We ran DFT-r2SCAN on BeSiO3 [Ibca] and found that its crystal density is 2.64 g/cm³, its signed distance to the hull of all other phases (positive above) is 45 meV atom⁻¹ and its E_coh is 6.37 eV atom⁻¹. We ran r²SCAN+U on FeRe2O8 (iron rhenium oxide) [R-3] and found that its crystal density is 3.01 g/cm³ and its signed distance to the hull of all other phases (positive above) is 31 meV atom⁻¹.